Simulation summary

When Fe2O3 (ferric oxide) (Cmc2_1, orthorhombic) is calculated with r2SCAN+U, the theoretical least direct gap is 3.19 eV. Measurements on Fe2O3 (corundum, R-3c) find a smallest direct gap of 2.58 eV (photoelectrochemical spectral response).
When KZnAs (P63/mmc) is calculated with HSEsol, the theoretical band gap is 1.14 eV.
When Na3CuC4 (R32, rhombohedral) is calculated with r²SCAN, the density is 2.18 g/cm³, the energy above competing phases is 249 meV/atom and the cohesive energy is 4.45 eV/atom.
When PbCl3 (R-3, rhombohedral) is calculated with PBE, the net moment is 0.00 μB/atom.
When ThTi2Si2C (Pmma) is calculated with r²SCAN, the net moment is 0.00 μB/atom.
When Y4Mn5Al3 (C2/m, monoclinic) is calculated with r2SCAN+rVV10 (remark: the magnetic order is undecided), the net moment is 0.00 μB/atom.
We ran PBEsol+DMFT at 600 K, paramagnetic on LaCoI (P-3m1, trigonal) (double counting: following, kelvin: 600) and found that its paramagnet's gap by DMFT is 0.0 eV, its mass enhancement by DMFT is 1.6, its electronic heat capacity coefficient γ by DMFT, per formula unit is 14.1 mJ/(mol K²), its paramagnet's largest lasting local moment along one axis by DMFT is 0.4 μB and its largest instantaneous local moment along one axis by DMFT is 1.46 μB.
When SbSF (Cmc21) is calculated with r2SCAN+D4, the energy of formation is -1.23 eV/atom.
When Na2Fe(SO4)2 (C2/c, monoclinic) is calculated with r²SCAN, the density is 3.12 g/cm³, the energy above competing phases is 33 meV/atom and the cohesive energy is 4.46 eV/atom.
When U2O3Cl4 (C2/m, monoclinic) is calculated with r2SCAN+rVV10, the bulk modulus is 31 GPa.
When KBaAs (P6_3/mmc, hexagonal) (start: r²SCAN) is calculated with G₀W₀@r2SCAN, the least direct gap by G0W0 from r2SCAN is 1.53 eV and the excess of the least direct gap over the band gap by G0W0 from r2SCAN is 0.12 eV.
When RbBiAl2O6 (P312, trigonal) is calculated with r2SCAN+rVV10, the energy of formation is -2.24 eV/atom.